Calculated properties

formula	space group	experiment	theory	result
triclinic CuCoP2O7	P1	-	r2SCAN+U shifted to the HSE06 gap	n (λ = 589 nm, E at 45° to a) 1.70; n (λ = 589 nm, E at 49° to a) 1.84; index of refraction at 36° to the b-axis for a wavelength of 589 nm 1.87
triclinic PdTeSe3	P-1	-	r2SCAN+rVV10 shifted to the HSE06 gap	index of refraction at 589 nm for light polarized 8° from the c-axis 3.17; index of refraction at 9° to the b-axis for a wavelength of 589 nm 4.24; refractive index at 589 nm nearly normal to the bc plane 4.36
monoclinic NaCaBe2(BO3)2F	Cc	-	r2SCAN shifted to the HSE06 gap	RI at 589 nm (along c) 1.56; a-axis refractive index at 589 nm 1.61; index of refraction for b-polarized light (589 nm) 1.61
Mn4(C2O4)(PO4)2·2H2O	P21/c	-	r2SCAN+U+rVV10 shifted to the HSE06 gap	index of refraction for b-polarized light (589 nm) 1.59; n (λ = 589 nm, E at 32° to a) 1.63; index of refraction at 589 nm for light polarized 58° from the c-axis 1.70
tetragonal FeAl3	P42/mnm	-	r2SCAN shifted to the HSE06 gap	n(E ⊥ c) at 589 nm 4.80; RI at 589 nm (along c) 4.20
hexagonal RbMnCl3	-	refractive index 1.6879 (hexagonal, at 629 nm, in the basal plane), refractive index 1.7099 (hexagonal, at 546.1 nm, along c)	r2SCAN+U+rVV10 shifted to the HSE06 gap	n(E ⊥ c) at 589 nm 1.76; RI at 589 nm (along c) 1.77
monoclinic MgNi3(P2O7)2	P21/c	-	r2SCAN+U shifted to the HSE06 gap	index of refraction for b-polarized light (589 nm) 1.73; refractive index at 589 nm nearly normal to the bc plane 1.73; index of refraction at 589 nm for light polarized 6° from the c-axis 1.74
hexagonal Y3AlVS7	P63	-	r2SCAN shifted to the HSE06 gap	n(E ⊥ c) at 589 nm 2.61; RI at 589 nm (along c) 2.66
tetragonal Fr2PbBr2Cl2	I4/mmm	-	r2SCAN+rVV10 shifted to the HSE06 gap	n(E ⊥ c) at 589 nm 1.92; RI at 589 nm (along c) 1.93
orthorhombic Li6H4O	Cmcm	-	r2SCAN shifted to the HSE06 gap	a-axis refractive index at 589 nm 1.84; index of refraction for b-polarized light (589 nm) 1.86; RI at 589 nm (along c) 1.85
hexagonal BiAuO2	P63/mmc	-	r2SCAN shifted to the HSE06 gap + spin-orbit coupling	n(E ⊥ c) at 589 nm 2.90; RI at 589 nm (along c) 2.63
trigonal TbNiNpO6	P-31c	-	r2SCAN+U shifted to the HSE06 gap	n(E ⊥ c) at 589 nm 2.37; RI at 589 nm (along c) 2.22
tetragonal CaGa2SiN4	I-42m	-	r2SCAN shifted to the HSE06 gap	n(E ⊥ c) at 589 nm 2.30; RI at 589 nm (along c) 2.26
trigonal CsGaUBr6	P-31c	-	r2SCAN+U shifted to the HSE06 gap	n(E ⊥ c) at 589 nm 1.85; RI at 589 nm (along c) 1.77
monoclinic KTl2CeCl6	P21/c	-	r2SCAN+U shifted to the HSE06 gap	index of refraction at 589 nm for light polarized 18° from the c-axis 1.70; n (λ = 589 nm, E at 15° to a) 1.72; index of refraction for b-polarized light (589 nm) 1.72
monoclinic C11H8F7N2O3PS	Pc	-	r2SCAN+rVV10 shifted to the HSE06 gap	n (λ = 589 nm, E at 25° to a) 1.55; index of refraction for b-polarized light (589 nm) 1.77; index of refraction at 589 nm for light polarized 49° from the c-axis 1.80